With PBEsol, we obtain for Mn3Zr3Ge2Si (No. 189) a bulk modulus of 95 GPa.
With PET-MAD-S 1.6 (machine-learned potential), we obtain for Zn5Ag2Rh (No. 139) a bulk modulus of 104 GPa.
With PBEsol, we obtain for Nb3AgHg (Fmm2) a bulk modulus of 154 GPa.
With MACE-MPA-0 (machine-learned potential), we obtain for Nb2MgS4 (No. 58) a bulk modulus of 89 GPa.
With PET-OMAD-S (machine-learned potential), we obtain for Ti5Mo3 (P4/mmm) a bulk modulus of 133 GPa.
With rVV10, we obtain for GaHgTeI (No. 156) a bulk modulus of 24 GPa.
With MACE-MPA-0 (machine-learned potential), we obtain for Au2AsPO8 (No. 81) a bulk modulus of 42 GPa.
With PBEsol, we obtain for ZnTi2O (No. 63) a bulk modulus of 162 GPa.